First-principles data

DFT-LDA run on Ni2CoMoSi5 [Imm2], (100)-oriented surface, 7.6-Å-thick slab (remark: doubtful) finished: electron work function = 4.8 eV
HSE06+D3 run on Li2HfBr6 [P-31m], sheet, 1 layer finished: calculated energy band gap = 4.5 eV
HSE06 hybrid DFT run on Al2Ag2Sr [I4/mmm], (100)-oriented surface, 8.7-Å-thick slab (remark: doubtful: it includes the strain energy of another functional's geometry) finished: surface energy per unit area = 0.9 J/m2
DFT (PBEsol) run on PtVSe4, P_Se center (site 3 of 4) in a sheet, x_P = 12.5% (remark: doubtful: the moment doesn't fit the electron count, so bands are partly filled on this k-mesh) finished: net spin magnetic moment per cell = 0.875 μ_B, largest local spin magnetic moment μ_spin = 0.454 μ_B